DFT results

When B substituting for Ga (site 1 of 3) in Ga3Al5P7As (R3m) (1 in 9) is calculated with DFT-r2SCAN, the a-axis length is 3.858 Å, the c-axis length is 75.69 Å, the average nearest-neighbor distance at the 4-coordinate dopant site is 2.080 Å and the change in average atomic volume is -1.962 %.